Within PBEsol, quasi-harmonic to first order, tetragonal K2LaClF4 (P4/mmm) is found to have a PBEsol coefficient of linear thermal expansion (CLTE) at 300 K, averaged over the three axes of 32.4 10⁻⁶/K and a thermodynamic Gruneisen parameter γth from PBEsol at T = 300 K of 1.63.
Within r²SCAN, from the optical spectrum, CaBi (Pm-3m) is found to have a conduction-electron plasma energy of 6.76 eV.
monoclinic sodium hydrosulfide (NaHS) (P2_1/m) was studied in hybrid DFT (HSE06), where its calculated energy gap equals 4.42 eV.
triclinic NbP5O15 (P1) was studied in DFT (r2SCAN), where its energy relative to the most stable decomposition products equals 39 meV atom⁻¹.